DFT results

We ran r2SCAN ΔSCF on r2SCAN+rVV10 geometries on a C atom (bonded to 3 H and N; one of 8 alike) of intact adsorbed Zr(NMe2)4 on 0.25 ML O(fcc)/Ir(111)-(2×2) (coverage = 0.98/nm2) (remark: its lab check passed, but had no case like this) and found that its C 1s core-level binding energy relative to E_F (calibrated against one experimental peak) is 284.37 eV.
We ran PBEsol ΔSCF on r2SCAN+rVV10 geometries on a C atom (bonded to 3 H and O; one of 4 alike) of gaseous tetramethoxotin (Sn(OMe)4) (isolated molecule) and found that its C 1s BE (vs. E_vac, one-point calibration to experiment) is 292.02 eV and its C 1s BE shift from C with 4 bonded H neighbors in CH4 vapor is 1.18 eV.
When a C atom (bonded to 3 H and C; one of 4 alike) of gaseous bis(acetylacetonato)nickel (Ni(acac)2) (free molecule) is calculated with HSE06 ΔSCF on r2SCAN+rVV10 geometries (remark: its lab check passed, but lacked some of these elements), the C 1s BE (vs. E_vac, one-point calibration to experiment) is 290.60 eV and the C 1s BE shift from C with 4 bonded H neighbors in CH4 vapor is -0.24 eV.
We ran HSE06 ΔSCF on r2SCAN+rVV10 geometries on a C atom (bonded to 3 H and C; one of 2 alike) of intact adsorbed ZnEt2 on clean (-111)-oriented monoclinic HfO2 surface (coverage = 0.76/nm2) (remark: its lab check passed, but had no case like this) and found that its binding energy E_b of the carbon 1s level with respect to the vacuum level of the surface without adsorbates (calibrated to one measured line) is 289.81 eV.
We ran PBEsol ΔSCF on r2SCAN+rVV10 geometries on a C atom (bonded to 3 H and C; C-C 1.55 Å; one of 3 alike) of intact adsorbed W(NtBu)2(NMe2)2 on clean (0001)-oriented α-Al2O3 surface (coverage = 0.73/nm2) (remark: its lab check passed, but had no case like this) and found that its binding energy E_b of the carbon 1s level with respect to the vacuum level of the surface without adsorbates (calibrated to one measured line) is 290.73 eV.
When a C atom (bonded to 3 H and Si; C-Si 1.86 Å; one of 2 alike) of intact adsorbed SiMe3(NMe2) on dried amorphous SiO2, with strained, exposed Si and 1.4 free OH per nm² (coverage 0.69 per nm²) is calculated with PBEsol ΔSCF on r2SCAN+rVV10 geometries (remark: its lab check passed, but had no case like this; one small patch, and a learned potential made the glass; the surface is metastable, as it has a lower form), the binding energy E_b of the carbon 1s level with respect to the vacuum level of the surface without adsorbates (calibrated to one measured line) is 290.45 eV.
We ran RPBE ΔSCF on r2SCAN+rVV10 geometries on a C atom (bonded to H, 2 C and Ru; C-C 1.45 to 1.46 Å, C-Ru 2.09 Å) of intact adsorbed Ru(EtCp)2 on bare (111)-oriented rhodium surface (coverage = 1.01/nm2) (remark: its lab check passed, but had no case like this; partly dissociated, with a bond stretched by over 18%) and found that its C 1s core-level binding energy relative to E_F (calibrated against one experimental peak) is 284.11 eV.
We ran r2SCAN ΔSCF on r2SCAN+rVV10 geometries on a C atom (in C2H6N; bonded to 3 H and N; one of 2 alike) of the adsorbed product of the step Ti(NMe2)4 → Ti(NMe2)3* + NMe2* on bare (110)-oriented molybdenum surface (coverage = 0.89/nm2) (remark: its lab check passed, but had no case like this; the product may have lower forms) and found that its C 1s core-level binding energy relative to E_F (calibrated against one experimental peak) is 285.49 eV.
When a C atom (bonded to 3 H and Al; one of 2 alike) of intact adsorbed AlMe2Cl on Si(100)(2×1) with 0.5 ML OH and 0.5 ML H paired on each dimer, with OH confined to one side of the row (coverage = 0.85/nm2) is calculated with HSE06 ΔSCF on r2SCAN+rVV10 geometries (remark: its lab check passed, but had no case like this), the binding energy E_b of the carbon 1s level with respect to the vacuum level of the surface without adsorbates (calibrated to one measured line) is 287.90 eV.
When a C atom (in C2H3O; bonded to O and C, and to Ru of the surface) of reacted MeCHO (split into C2H3O (on Ru) and H (on Ru)) on bare (0001)-oriented ruthenium surface (coverage = 0.99/nm2) is calculated with r2SCAN ΔSCF on r2SCAN+rVV10 geometries (remark: other products may be lower), the C 1s core-level binding energy relative to E_F (calibrated against one experimental peak) is 285.20 eV.
When a C atom (in C2F3O2; bonded to 3 F and C) of the adsorbed product of the step OH* + CF3COOH → O2CCF3* + H2O on hydroxylated w-ZnO(0001) with a bridging OH coverage of 5.6 nm⁻² (coverage = 0.92/nm2) is calculated with HSE06 ΔSCF on r2SCAN+rVV10 geometries (remark: its lab check passed, but had no case like this; the slab has an unscreened polarization field; the slab's own field lowers the top's lines by roughly 0.2 eV against the substrate's; the product may have lower forms; less sure, as electrons probably drifted into a level that the hole pulls down), the binding energy E_b of the carbon 1s level with respect to the vacuum level of the surface without adsorbates (calibrated to one measured line) is 296.41 eV.
We ran PBEsol ΔSCF on r2SCAN+rVV10 geometries on a C atom (in C2H5S; bonded to 3 H and C) of reacted EtSH (split into C2H5S (on Zn) and H (on O)) on pristine surface of amorphous InGaZnO4 (coverage = 0.86/nm2) (remark: its lab check passed, but had no case like this; one small patch, and a learned potential made the glass; other products may be lower) and found that its binding energy E_b of the carbon 1s level with respect to the vacuum level of the surface without adsorbates (calibrated to one measured line) is 290.66 eV.
We ran r2SCAN ΔSCF on r2SCAN+rVV10 geometries on a C atom (bonded to 3 C; the higher in binding energy of 2 such) of gaseous 2,4-dimethyl-1,3-pentadiene (Hdmpd) (free molecule) and found that its C 1s BE (vs. E_vac, one-point calibration to experiment) is 290.46 eV, its C 1s BE shift from C with 4 bonded H neighbors in CH4 vapor is -0.38 eV, its C 1s binding-energy shift excluding final-state relaxation, relative to C coordinated to 4 H in gaseous CH4 is 0.86 eV and its screening term in ΔE_B(C 1s) relative to C bound to 4 H in CH4(g) is -1.24 eV.
We ran PBEsol ΔSCF on r2SCAN+rVV10 geometries on a C atom (in C2H5Zn; bonded to 2 H, C and Zn) of reacted ZnEt2 (split into C2H5Zn (on Ge) and C2H5 (on Ge)) on bare Ge(100) in the p(2×2) buckled-dimer reconstruction (coverage = 0.78/nm2) (remark: its lab check passed, but had no case like this; other products may be lower) and found that its binding energy E_b of the carbon 1s level with respect to the vacuum level of the surface without adsorbates (calibrated to one measured line) is 288.42 eV.
When a C atom (in C2F3O2; bonded to 3 F and C) of reacted CF3COOH (split into C2F3O2 (on Ti) and H (on N)) on bare TiN(100) (coverage 0.86 per nm²) is calculated with RPBE ΔSCF on r2SCAN+rVV10 geometries (remark: its lab check passed, but had no case like this; other products may be lower; a charge-transfer final state, so the main line may lie higher), the C 1s core-level binding energy relative to E_F (calibrated against one experimental peak) is 292.19 eV.
We ran PBEsol ΔSCF on r2SCAN+rVV10 geometries on a C atom (in C8H8O2Ru; bonded to 2 H and 2 C; one of 2 alike) of the adsorbed product of the step Ru(chd)(CO)3 → Ru(chd)(CO)2* + CO (chd = 1,3-cyclohexadiene) on β-Si3N4 (0001) facet functionalized with NH2 at 6.0/nm² and NH at 6.0/nm² (coverage = 0.67/nm2) (remark: its lab check passed, but had no case like this; the product may have lower forms) and found that its binding energy E_b of the carbon 1s level with respect to the vacuum level of the surface without adsorbates (calibrated to one measured line) is 288.73 eV.
We ran RPBE ΔSCF on r2SCAN+rVV10 geometries on a C atom (bonded to H and 2 C) of intact adsorbed pyrrole on bare C54-TiSi2(001) (coverage 0.64 per nm²) (remark: its lab check passed, but had no case like this; the thin slab distorts; the surface is metastable, as it has a lower form) and found that its C 1s core-level binding energy relative to E_F (calibrated against one experimental peak) is 284.52 eV.
When a C atom (bonded to H, O and 2 C) of intact adsorbed iPrOH on hydroxylated monoclinic ZrO2(-111), with 4.5 bridging OH per nm² (coverage 0.75 per nm²) is calculated with PBEsol ΔSCF on r2SCAN+rVV10 geometries (remark: its lab check passed, but had no case like this; a bond of the surface opens), the binding energy E_b of the carbon 1s level with respect to the vacuum level of the surface without adsorbates (calibrated to one measured line) is 291.35 eV.
We ran r2SCAN ΔSCF on r2SCAN+rVV10 geometries on bare WC(0001), ending in W (remark: its lab check passed, but had no case like this) and found that its Fermi-referenced C 1s binding energy of the interior line in the bulk, calibrated using one measured line is 282.53 eV.
When a C atom (bonded to 3 H and C; the higher in binding energy of 2 such; one of 2 alike) of gaseous tris(isopropylcyclopentadienyl)lanthanum (La(iPrCp)3) (free molecule) is calculated with r2SCAN ΔSCF on r2SCAN+rVV10 geometries (remark: its lab check passed, but lacked some of these elements), the C 1s BE (vs. E_vac, one-point calibration to experiment) is 290.34 eV, the C 1s BE shift from C with 4 bonded H neighbors in CH4 vapor is -0.50 eV, the C 1s binding-energy shift excluding final-state relaxation, relative to C coordinated to 4 H in gaseous CH4 is 0.70 eV and the screening term in ΔE_B(C 1s) relative to C bound to 4 H in CH4(g) is -1.20 eV.
When a C atom (bonded to H, 2 C and Y; C-C 1.41 Å, C-Y 2.72 Å; one of 6 alike) of gaseous tris(methylcyclopentadienyl)yttrium (Y(MeCp)3) (free molecule) is calculated with PBEsol ΔSCF on r2SCAN+rVV10 geometries (remark: its lab check passed, but lacked some of these elements), the C 1s BE (vs. E_vac, one-point calibration to experiment) is 289.41 eV and the C 1s BE shift from C with 4 bonded H neighbors in CH4 vapor is -1.43 eV.
We ran PBEsol ΔSCF on r2SCAN+rVV10 geometries on a C atom (bonded to O and 3 C; one of 2 alike) of gaseous bis(1-dimethylamino-2-methyl-2-propoxo)nickel (Ni(dmamp)2) (free molecule) (remark: its lab check passed, but lacked some of these elements) and found that its C 1s BE (vs. E_vac, one-point calibration to experiment) is 291.15 eV and its C 1s BE shift from C with 4 bonded H neighbors in CH4 vapor is 0.31 eV.
When a C atom (in C9H9O3Ru; bonded to 3 C and Ru; one of 2 alike) of the adsorbed product of the step Ru(dmbd)(CO)3 → C9H9O3Ru* + H* (Ru(dmbd)(CO)3 dissociates at a C-H bond of one of the diene's methyls; dmbd = 2,3-dimethylbutadiene) on bare (111)-oriented platinum surface (coverage = 0.94/nm2) is calculated with PBEsol ΔSCF on r2SCAN+rVV10 geometries (remark: its lab check passed, but had no case like this; the program warned about the relaxation's electronic state; the product may have lower forms), the C 1s core-level binding energy relative to E_F (calibrated against one experimental peak) is 284.45 eV.
We ran HSE06 ΔSCF on r2SCAN+rVV10 geometries on a C atom (bonded to H, 2 C and Ir; C-C 1.44 to 1.52 Å, C-Ir 2.13 Å; one of 2 alike) of gaseous (1,3-cyclohexadiene)(methylcyclopentadienyl)iridium (Ir(MeCp)(chd)) (free molecule) (remark: its lab check passed, but lacked some of these elements) and found that its C 1s BE (vs. E_vac, one-point calibration to experiment) is 289.50 eV and its C 1s BE shift from C with 4 bonded H neighbors in CH4 vapor is -1.34 eV.